{"formula": "RbFeZrF7", "sg": "Cmcm", "xc": "r2SCAN", "largest spin moment on one atom [μB]": 3.730}
{"formula": "Pt3Pd5Si8", "sg": "Pm", "xc": "SevenNet-l3i5 (machine-learned potential)", "volume [Å³ per atom]": 15.3}
{"formula": "Al₂Nb₃TiC₂", "sg": "P-3m1", "case": "+2% (0001) biaxial strain", "xc": "PBE", "volume [Å³ per atom]": 14.8}
{"formula": "SnHfPb₂O₆", "sg": "I4mm", "xc": "MACE-MPA-0 (machine-learned potential)", "energy of formation [eV per atom]": -2.13}
{"formula": "TaVO5", "sg": "I4mm", "xc": "PBEsol", "energy of formation [eV per atom]": -2.43}
{"formula": "alpha-quartz GeO2", "sg": "P3221", "xc": "WC", "energy of formation [eV per atom]": -1.58, "experiment": "formation enthalpy -540.1 kJ/mol, or -1.8658 eV/atom (quartz form, 298 K)"}
{"formula": "AlC", "sg": "P6₃/mmc", "xc": "r2SCAN", "volume [Å³ per atom]": 11.3}
{"formula": "Pd₃TeO₆", "sg": "R3", "xc": "PBEsol", "remark": "doubtful", "energy of formation [eV per atom]": -0.43}
{"formula": "stishovite (SiO₂)", "sg": "P4₂/mnm", "xc": "revPBE", "energy relative to the P41212 structure [meV/atom]": 283.9}
{"formula": "SnCu₂S₃", "sg": "Cm", "case": "ordered Imm2 structure", "xc": "SevenNet-l3i5 (machine-learned potential)", "energy relative to the Cc order [meV/atom]": 0.414}
{"formula": "Co₆TaTi", "sg": "P4/mmm", "case": "uniaxial strain ε = +2% along [100]", "xc": "EAM (force field)", "volume [Å³ per atom]": 12.5}
{"formula": "Al₂GaLuO₆", "sg": "R3", "xc": "MACE-MPA-0 (machine-learned potential)", "remark": "without LO-TO splitting", "top optical phonon [cm⁻¹]": 678}
{"formula": "CdAgMg₂", "sg": "Fm-3m", "case": "at 8 GPa", "xc": "revPBE+D3(BJ)", "volume [Å³ per atom]": 16.5}
{"formula": "InTlNb₆", "sg": "Pm-3", "xc": "PET-OMat-S (machine-learned potential)", "volume [Å³ per atom]": 19.2}
{"formula": "ZnCdSSe", "sg": "Pmm2", "case": "at 1.5 GPa", "xc": "PBE", "mean electron mass [electron masses]": 0.12}
{"formula": "ZrSc₂PbO₆", "sg": "P2₁/c", "xc": "PBEsol", "density [g/cm³]": 5.904, "mean distance to the nearest neighbour [Å]": 2.085, "lattice constant a [Å]": 9.841, "lattice constant b [Å]": 5.034, "lattice constant c [Å]": 5.501, "β of the conventional cell [°]": 91.85}
{"formula": "TiHfSrBaO₆", "sg": "Cm", "case": "uniaxial strain ε = -1% along [001]", "xc": "r2SCAN", "longest distance from Ba to its first shell of neighbours [Å]": 2.869, "mean transverse strain [%]": 0.250}
{"formula": "BaCsI₃", "sg": "Pnma", "xc": "WC", "theoretical smallest direct gap [eV]": 3.623}
{"formula": "Ga4TeSe2S", "sg": "P3m1", "case": "+3% biaxial strain in the (0001) plane", "xc": "GW (G₀W₀@PBEsol)", "remark": "doubtful: the gap is so narrow that the bands may be crossed or inverted", "theoretical band gap [eV]": 0.12}
{"formula": "Ti2WGe6", "sg": "C222", "case": "-1.5% biaxial strain in the (001) plane", "xc": "r2SCAN", "lattice constant a [Å]": 4.818, "lattice constant b [Å]": 8.351, "lattice constant c [Å]": 6.737, "density [g/cm³]": 8.765, "mean distance to the nearest neighbour [Å]": 2.632, "shortest distance from W to its first shell of neighbours [Å]": 2.653}
{"formula": "HgZnSe2", "sg": "P3m1", "case": "+0.8% biaxial strain in the (0001) plane", "xc": "PBE", "theoretical band gap [eV]": 0.00}
{"formula": "TiSiO4", "sg": "P21", "xc": "rSCAN", "remark": "doubtful", "hole mass (harmonic mean over directions) [m_e]": 1.795}
{"formula": "Ga3AlB2P6", "sg": "P-6m2", "xc": "HSE06", "theoretical band gap [eV]": 0.00}
{"formula": "TiPbBr₆", "sg": "R3", "xc": "PBE+D3(BJ)", "elastic constant C13 [GPa]": 6.12, "elastic constant C33 [GPa]": 20.04, "elastic constant C44 [GPa]": 7.12, "Poisson's ratio (Hill average)": 0.291}